crystal & case & theory & remark & electric quadrupole coupling constant C_Q of the O-17 nucleus [MHz] \\
\hline
amorphous InGaZnO4 (cooled at 270 K/ps) & O atom (bonded to 3 In and 1 Zn; 3.90 Å from the defect) at an O vacancy holding two H (charge 0; as two H on metals; the missing O was bonded to 1 In, 1 Ga and 2 Zn; nearest metals Ga at 1.8 Å, Zn at 2.0 Å, In at 2.2 Å, Zn at 2.3 Å and In at 3.6 Å) & HSE06 on r2SCAN geometries & such values missed their lab check; a learned potential made the glass & 2.50 \\